First-principles data

According to GW (G0W0 from r2SCAN), PdPtSe<sub>2</sub> [P2<sub>1</sub>/c, No. 14] (start: r²SCAN) has a calculated band-gap energy of 0.83 eV.